{"formula": "Mg2ZnO3", "sg": "C2/m, #12", "xc": "PBE+D3(BJ)", "remark": "doubtful: it includes the strain energy of another functional's geometry", "energy relative to the C2/m order with 50% unlike pairs [meV/atom]": 3.955}
{"formula": "Hf2TaC3", "sg": "C2/m, #12", "xc": "r2SCAN+rVV10", "remark": "doubtful: it includes the strain energy of another functional's geometry", "energy relative to the C2/m order with 50% unlike pairs [meV/atom]": -1.867}
{"formula": "YSc2N3", "sg": "P-3m1, #164", "xc": "r²SCAN", "remark": "doubtful: it includes the strain energy of another functional's geometry", "energy relative to the C2/m order with 50% unlike pairs [meV/atom]": -11.10}
{"formula": "AlSc2N3", "sg": "C2/m, #12", "xc": "LDA", "energy relative to the C2/m order with 50% unlike pairs [meV/atom]": -47.08}
{"formula": "TaNbAl6", "sg": "C2/m", "case": "C2/m order with 83% unlike pairs", "xc": "r2SCAN+rVV10", "remark": "doubtful: it includes the strain energy of another functional's geometry", "energy relative to the C2/m order with 50% unlike pairs [meV/atom]": -0.219}
{"formula": "ZrTa2C3", "sg": "C2/m, #12", "xc": "WC", "remark": "doubtful: it includes the strain energy of another functional's geometry", "energy relative to the C2/m order with 50% unlike pairs [meV/atom]": -12.72}
{"formula": "Sc2InN3", "sg": "P-3m1", "xc": "LAK", "remark": "doubtful: it includes the strain energy of another functional's geometry", "energy relative to the C2/m order with 50% unlike pairs [meV/atom]": -10.08}
{"formula": "Zr3CN2", "sg": "C2/m, #12", "case": "C2/m-ordered, unlike-pair fraction 56%", "xc": "rSCAN", "remark": "doubtful: it includes the strain energy of another functional's geometry", "energy relative to the C2/m order with 50% unlike pairs [meV/atom]": 1.096}
{"formula": "MgZn2O3", "sg": "P-3m1, #164", "xc": "PBE+D3(BJ)", "remark": "doubtful: it includes the strain energy of another functional's geometry", "energy relative to the C2/m order with 50% unlike pairs [meV/atom]": 1.849}
{"formula": "ordered In0.625Al0.375N", "sg": "P1, #1", "xc": "r²SCAN", "energy relative to the C2/m order with 50% unlike pairs [meV/atom]": -287.8}